Task: estimate the rev-vdW-DF2 result for an ordered monolayer of the sulfonic acid C8H18O3S (R-SO3H → RSO3* + ½ H2, R = octyl) on pristine (110) facet of Mo (4.09 molecules per nm², 2 per cell) (remark: this kind of calculation missed its lab check; such tilts were far too large).
Answer: average tail tilt angle from the surface normal 41.5 degrees

Task: estimate the rev-vdW-DF2 result for the reaction SiH3N(CH3)2* → N(CH3)2* + SiH3* on Si/Ti-terminated C54-TiSi2(131) (axes a < b < c).
Answer: N-Si bond length in the transition state (breaking bond) 2.18 Å, rigid-slab imaginary frequency at the first-order saddle point, given as a positive number 94 1/cm, transition-state net Bader charge of the adsorbate -0.57 e and zero-point vibrational energy correction to the forward reaction barrier -0.01 eV

Q: What does HSE06 hybrid DFT give for the P interstitial (P_{i}) in B-Ta2O5 (remark: this charge state isn't settled)?
A: The d_min(P–O), q = +5 is 1.54 Å, the d_min(P–O), q = +3 is 1.53 Å, the d_min(P–O), q = -1 is 1.86 Å and the d_min(P–O), q = -3 is 2.41 Å.

Q: What does r²SCAN on r²SCAN+rVV10 geometries give for an m-ZrO2 (-111) slab in vacuum (P21/c, 6 cation layers) (bare, doped with 1 Ge for Zr per 44 Å² cell, dopants in the outermost cation layer) (remark: the same calculation in r2SCAN+rVV10 missed its lab check)?
A: The segregation energy from the film's middle (negative if favorable) is -0.574 eV per Ge.

Task: estimate the binary-encounter-Bethe (BEB) theory on Hartree-Fock orbitals with an ωB97M-V threshold result for gaseous MoCl2(OH) (name: dichloro(hydroxo)molybdenum) (remark: not checked against measurements; Hartree-Fock's electronic state may differ from DFT's).
Answer: ionization rate constant K_iz for Maxwellian electrons at T_e = 2 eV 2.2e-16 m³/s, ionization rate constant K_iz for Maxwellian electrons at T_e = 3 eV 2e-15 m³/s, ionization rate constant K_iz for Maxwellian electrons at T_e = 5 eV 1.4e-14 m³/s and ionization rate constant K_iz for Maxwellian electrons at T_e = 10 eV 8e-14 m³/s

Task: estimate the optB88-vdW//rev-vdW-DF2 result for the reaction Al(MeCp)(CH3)2* → Al(CH3)2* + (MeCp)* on Al/Sc-terminated Al3Sc(111) (remark: this method puts whole depositions too far uphill).
Answer: energy change of the surface reaction, each species adsorbed on its own -0.86 eV

Q: What does HSE06 ΔSCF give for an Al atom (bonded to 3 O at 1.75 to 1.79 Å and 1 N at 1.85 Å; bonded to the added N; 3.7 Å into the amorphous Al2O3 from the interface) at an O vacancy with added N (charge -1; 2.6 Å into the amorphous Al2O3 from the interface) in a stack of amorphous Al2O3 film on amorphous InGaZnO4 (remark: atoms' shifts narrowly missed their lab check; one small model of the interface; includes a wider rearrangement of the stack; the frozen core made Al's shifts 12% off in test molecules)?
A: The Al 2p core-level shift with respect to the mean binding energy in the interior of a-Al2O3 without the defect is -0.75 eV.

Q: What does DFT (PBEsol) give for a single Ru adatom on a coherently strained Pt bilayer on a substrate of Ir(111) (remark: not checked against measurements; the added element's arrangement is assumed)?
A: The lowest hopping diffusion barrier is 0.182 eV.